Simulation summary

According to r²SCAN+rVV10, a Pca2_1 ZrO₂ (010) slab in vacuum (6 cation layers) (polar axis c, 2×1 cell, bare, doped with 2 Al for Zr and 1 O vacancy per 54 Å² cell, dopants in the outermost cation layer) (remark: not checked against measurements) has a mean change on doping in the bond vectors of cation layer 1, counted from the face near the dopants of 0.59 Å, a mean change on doping in the bond vectors of cation layer 2, counted from the face near the dopants of 0.44 Å, a mean change on doping in the bond vectors of cation layer 3, counted from the face near the dopants of 0.33 Å, a mean change on doping in the bond vectors of cation layer 4, counted from the face near the dopants of 0.18 Å, a mean change on doping in the bond vectors of cation layer 5, counted from the face near the dopants of 0.05 Å and a mean change on doping in the bond vectors of cation layer 6, counted from the face near the dopants of 0.02 Å.